First-principles data

* gaseous FeI2, name: iron diiodide: G0W0@ωB97X-D3(BJ)//ωB97X-D3(BJ) (remark: not checked against measurements) binding energy of occupied level 1 (counted from the highest, with levels of like energy grouped) 9.8 eV, binding energy of occupied level 2 (counted from the highest, with levels of like energy grouped) 10.1 eV, binding energy of occupied level 3 (counted from the highest, with levels of like energy grouped) 10.2 eV, binding energy of occupied level 4 (counted from the highest, with levels of like energy grouped) 10.3 eV, binding energy of occupied level 5 (counted from the highest, with levels of like energy grouped) 10.3 eV, binding energy of occupied level 6 (counted from the highest, with levels of like energy grouped) 10.8 eV
* C2H5 adsorbed on Mo(110) precovered with 2.9 (CH3)3CN per nm², 1.75 nm² cell: RPBE//rev-vdW-DF2 (remark: the same calculation in rev-vdW-DF2 missed its lab check on clean surfaces) formation energy (against CH4(g) and H2(g)) 2.09 eV
* ordered Hf0.5Zr0.5O2 (Pc), La on the Zr site next to Ta on the Hf site, polar orthorhombic phase, Hf and Zr in alternate (001) planes, charge -1, spin 1/2, about C1 symmetry, nucleus: O with 1 Hf at 2.07 Å, 2 Zr at 2.19 to 2.20 Å and 1 Ta at 2.30 Å, 2.3 Å from the atom with the most spin: hybrid DFT (HSE06) isotropic ¹⁷O hyperfine coupling a 0.20 MHz, axial ¹⁷O hyperfine coupling b (A∥ = a + 2b) -3.23 MHz, net spin on the atom (in its Voronoi cell) 0.032 electrons, net p spin on the atom (in its PAW sphere) 0.007 electrons
* clean (111) surface of iridium, Co atom (in C11H10Co2O5; bonded to 5 C and Co) of the adsorbed product of the step CCTBA → CO* + C11H10Co2O5* (CCTBA dissociates at its Co-C bond), 0.98 nm⁻² coverage: r2SCAN on r2SCAN+rVV10 geometries (remark: the product may have lower forms; a charge-transfer final state, so the main line may lie higher) Bader charge of Co (with the core hole, counting its charge) 0.39 e, adsorbate's gain of Bader electrons with the core hole (which overstates the charge transfer) 0.91
* aqueous-phase scission of the titanium–oxygen bond in Ti(OH)3-OTi(OH)3 (a molecular model for TiO2) by HF, 4 added explicit waters, c(etchant) = 1 mol/L, via initial addition of the new group to the metal: r2SCAN-D4/SMD//B3LYP-D4 (remark: this method missed its lab check; the metal has fewer neighbors than in many solids, so may react far more easily than its film; the metal may hold too few waters; ωB97M-V's barriers on metals are below measured ones; forms with a further bridge, which can be much lower, were left out) Gibbs energy barrier at 25 °C (largest rise from the reactants or any minimum reached first) 48.9 kJ/mol, log10 of the Eyring rate per bond in s⁻¹ (25 °C, 1 mol/L of etchant) 4.2
* gaseous SbH2(NHtBu)⁻, doublet, anion of: (tert-butylamido)dihydridoantimony: ωB97X-D3(BJ) (remark: the ion is at best metastable) zero-point energy 4.040 eV
* β-Ga2O3 (C2/m), Sr on Ga's site, on the Ga site with 6 O neighbours at a mean 2.00 Å, net spin 1 μB at charge +2 and 2 μB at charge +1: DD-r2SCAN (remark: the same atoms are lower as another defect; the spin is unsure; may be a broken-symmetry spin state; the host also self-traps holes; such barriers missed their lab check, and real ones can be far lower) classical capture barrier from the configuration-coordinate curves (hole capture at charge +1) 0.02 eV, Marcus capture barrier (hole capture at charge +1) 0.02 eV
* a-InGaZnO (In:Ga:Zn = 2:1:2), nearest metal to an H on metal at interstitial H (charge -1): DFT (r2SCAN) (remark: such values missed their lab check; a learned potential made the glass; some sites include a lasting rearrangement of the glass; most sites probably have a lower form) size of the quadrupole coupling C_Q of ⁶⁷Zn (mean over 16 sites where that is Zn) 19.3 MHz, size of the quadrupole coupling C_Q of ⁶⁷Zn (lowest of 16 sites where that is Zn) 5.1 MHz, size of the quadrupole coupling C_Q of ⁶⁷Zn (highest of 16 sites where that is Zn) 37.5 MHz, scatter (1σ) of the size of the quadrupole coupling C_Q of ⁶⁷Zn (over 16 sites where that is Zn) 8.2 MHz, size of the quadrupole coupling C_Q of ⁶⁷Zn (mean over the 12 sites where it's bonded to 3 O and 1 H) 17.9 MHz, size of the quadrupole coupling C_Q of ⁶⁷Zn (mean over the 4 sites where it's bonded to 4 O and 1 H) 23.5 MHz
* substitutional N on an O site with added F near the amorphous Al2O3/amorphous InGaZnO4 interface, 2.5 angstroms inside the InGaZnO4 (amorphous) from interface 1: hybrid DFT (HSE06) (remark: one site in one model) net spin moment (charge state +4) 0.00 μB
* reaction Al(CH3)3F* → Al(CH3)2F* + CH3* on Al-terminated D0₂₃-ZrAl3(110): optB88-vdW//rev-vdW-DF2 (remark: the same calculation in rev-vdW-DF2 missed its lab check; no saddle was found on the path) energy of the proposed path's top above the adsorbed reactant 0.24 eV
* the reaction Al(CH3)2Cl* → Al(CH3)2* + Cl* on Al/Sc-terminated Al3Sc(111) precovered with 5.2 I per nm², 1.16 nm² cell: rev-vdW-DF2 (remark: the saddle has no imaginary mode on a rigid slab) Al-Cl distance in the transition state (breaking bond) 3.35 Å, net Bader charge on the adsorbate in the transition state -0.11 e, zero-point correction to the forward barrier -0.01 eV
* zinc-blende GaAs (F-43m), O on As's site next to a vacancy of Ga, net spin 2 μB at charge 0 and 1 μB at charge -1: r2SCAN + one-dimensional multiphonon theory with HSE06 coupling (remark: from an extrapolated curve; near or past the s-wave limit, so it only shows fast capture; such values missed their lab check badly, and real capture can be far faster) direct multiphonon capture cross-section at 300 K (hole capture at charge -1) 1.3e-13 cm²
* a-InGaZnO (In:Ga:Zn = 1:1:2), Zn atom (bonded to 4 O; 3.67 Å from the defect) at an O vacancy (charge +2; the missing O was bonded to 1 Ga and 3 Zn; nearest metals Zn at 1.7 Å, Zn at 2.4 Å, Ga at 2.4 Å, Zn at 3.0 Å and Ga at 3.3 Å): DFT (r2SCAN) (remark: such values missed their lab check; a learned potential made the glass; includes a lasting rearrangement of the glass) quadrupole coupling C_Q of ⁶⁷Zn -19.3 MHz, field-gradient asymmetry η 0.42
* gaseous Mo(MeCp)(CO)2(NO), name: dicarbonyl(methylcyclopentadienyl)(nitrosyl)molybdenum: binary-encounter-Bethe (BEB) theory on G0W0 levels//ωB97X-D3(BJ) (remark: not checked against measurements) peak total electron-impact ionization cross section 29.6 Å², electron energy at the peak of the ionization cross section 78 eV
* rs-Al0.75Sc0.25N with cation-site vacancy fraction 2.08% and N-site vacancy fraction 2.08%, both compensating, zero stress, one Al35Sc12N47 special quasirandom structure (SQS): HSE06 on r2SCAN+rVV10 geometries (remark: this method missed its lab check) calculated band gap (counting any defect levels) 2.3 eV
* reaction NiH(tmeda)Cl* + H* → Ni(tmeda)Cl* + H2* on Al-terminated Ni2Al3(10-11), tmeda: tetramethylethylenediamine: rev-vdW-DF2 Ni-H distance in the transition state (breaking bond) 1.90 Å, H-H distance in the transition state (forming bond) 1.00 Å, magnitude of the transition state's imaginary frequency (rigid slab) 798 cm-1, net Bader charge on the adsorbate in the transition state -2.64 e, zero-point correction to the forward barrier -0.10 eV
* F loss from SiF2I* to give SiFI* and F* on the Si-terminated (210) facet of HfSi (axis convention b < c < a): harmonic transition-state theory on optB88-vdW//rev-vdW-DF2 (remark: the same calculation in rev-vdW-DF2 missed its lab check on barriers) log10 of the forward rate constant in s⁻¹ (200 °C) 9.7, log10 of the forward rate constant in s⁻¹ (300 °C) 10.3, log10 of the forward rate constant in s⁻¹ (400 °C) 10.7, log10 of the backward rate constant in s⁻¹ (300 °C, per site at unit coverages) 10.1
* protonolysis reaction SiF4(g) + (CH3)2NNH2(g) → SiF3NHN(CH3)2(g) + HF(g): transition-state theory with Eckart tunneling on ωB97M-V//ωB97X-D3(BJ) (remark: this method missed its lab check on rates) log10 of the rate constant in cm³ molecule⁻¹ s⁻¹ (100 °C, high-pressure limit) -28.6, log10 of the rate constant in cm³ molecule⁻¹ s⁻¹ (200 °C, high-pressure limit) -25.7, log10 of the rate constant in cm³ molecule⁻¹ s⁻¹ (300 °C, high-pressure limit) -23.7, log10 of the rate constant in cm³ molecule⁻¹ s⁻¹ (400 °C, high-pressure limit) -22.3
* a-InGaO (In:Ga = 3:1), O atom (bonded to 3 In; 3.43 Å from the defect) at interstitial H (charge +1; as a hydroxyl; nearest metals In at 2.7 Å, In at 2.7 Å, In at 2.8 Å, In at 2.9 Å and In at 3.0 Å): DFT (r2SCAN) (remark: such values missed their lab check; a learned potential made the glass; includes a lasting rearrangement of the glass) quadrupole coupling C_Q of ¹⁷O 5.95 MHz, field-gradient asymmetry η 0.24
* a-InGaZnO (In:Ga:Zn = 3:2:1), O atom (bonded to 3 In and 1 Ga; 3.07 Å from the defect) at interstitial H (charge +1; as a hydroxyl; nearest metals Zn at 2.4 Å, Ga at 2.5 Å, Zn at 2.5 Å, In at 2.9 Å and In at 3.1 Å): DFT (r2SCAN) (remark: such values missed their lab check; a learned potential made the glass) quadrupole coupling C_Q of ¹⁷O -2.67 MHz, field-gradient asymmetry η 0.51
* NiSi2 (Fm-3m), fluorite structure, uniaxial tension along [111], all other stress components relaxed: DFT (r2SCAN) lowest phonon frequency (over a small supercell's wavevectors without the translations, negative if imaginary, at 17.5% tensile strain) 2.40 THz, lowest phonon frequency (over a small supercell's wavevectors without the translations, negative if imaginary, at 25% tensile strain) 1.25 THz
* gas-phase oxidative addition Cu(hfac) + CH3OH → CuH(CH3O)(hfac), hfac: hexafluoroacetylacetonate: ωB97X-D3(BJ) Hirshfeld charge on the Cu in the first reactant 0.47 e, O-H distance (reacting bond in the second reactant) 0.96 Å, O-H Mayer bond order (reacting bond in the second reactant) 0.98, Hirshfeld charge on the O in the second reactant -0.26 e
* dissociation step *CHCHC → *C2H2 + *C on the (100) facet of Rh: rev-vdW-DF2 (remark: this method missed its lab check) activation barrier from the adsorbed reactant 0.28 eV
* the reaction CH2N* → CH2* + N* on Mo/Si-terminated tetragonal MoSi2(110): RPBE//rev-vdW-DF2 (remark: not checked against measurements) reaction energy (each species adsorbed separately) -0.31 eV